Calculated properties

compound  space group  case  method  remark  result
cubic LuAl2  Fd-3m, No. 227  Lu_Al–Al_i defect pair, most stable of the geometries considered  r2SCAN + dilute-defect thermodynamics  not checked against measurements  Arrhenius formation energy at 300 °C at exact stoichiometry 4.99 eV; effective defect formation energy E_f,eff from the local Arrhenius slope of concentration at 300 °C, off-stoichiometric with 0.2 at.% excess Al 6.13 eV; effective defect formation energy E_f,eff from the local Arrhenius slope of concentration at 300 °C, off-stoichiometric with 0.2 at.% excess Lu 3.85 eV
cubic AlRh  Pm-3m, No. 221  Rh interstitial (Rh_i), near-⟨101⟩ Rh-Rh split interstitial on the Rh site  PBEsol + dilute-defect thermodynamics  not checked against measurements  Arrhenius formation energy at 300 °C at exact stoichiometry 7.17 eV; effective defect formation energy E_f,eff from the local Arrhenius slope of concentration at 300 °C, off-stoichiometric with 0.2 at.% excess Al 8.10 eV; effective defect formation energy E_f,eff from the local Arrhenius slope of concentration at 300 °C, off-stoichiometric with 0.2 at.% excess Rh 6.21 eV